Calculated properties

At the HISS level, palladium replacing hafnium in baddeleyite-type hafnium(IV) oxide (net spin 0 μB at charge -2 and 1 μB at charge -3) shows a configuration coordinate displacement ΔQ for the -2/-3 transition of 2.39 amu^½ Å and a maximum ionic displacement between the -2 and -3 charge states of 0.20 Å.